Within HSE06, the Fe_i defect in amorphous O0.6667Hf0.3333 (remark: this method failed its lab check; a learned potential made the glass) is found to have a σ of ε(+4/+3) − E_VBM over sites of 0.46 eV.

Within HSE06, the Ni_Ta defect in amorphous O0.7143Ta0.2857 (remark: this method failed its lab check; a learned potential made the glass) is found to have a σ of ε(-2/-3) − E_VBM over sites of 0.19 eV.

Ru on Al's site in amorphous AlN was studied in HSE06 (remark: this method failed its lab check in oxides; a learned potential made the glass), where its σ of ε(+3/+2) − E_VBM over sites equals 0.56 eV, its σ of ε(+2/+1) − E_VBM over sites equals 0.23 eV, its σ of ε(+1/0) − E_VBM over sites equals 0.28 eV, its σ of ε(0/-1) − E_VBM over sites equals 0.44 eV and its σ of ε(+3/+1) − E_VBM over sites equals 0.25 eV.

Within HSE06, the C_N defect in amorphous Si0.4N0.4O0.2 (remark: this method failed its lab check in oxides; a learned potential made the glass; often metastable) is found to have a σ of ε(+2/+1) − E_VBM over sites of 0.53 eV.